DFT results

Ni3Fe (I4/mmm), (100) surface, 7.0 Å film by r2SCAN → magnetization M 1.29 μB/atom
beta-InSe (P6_3/mmc), In_Se⁰ defect, 32-atom cell, In-rich by PBE+D3(BJ) → E_f 1.64 eV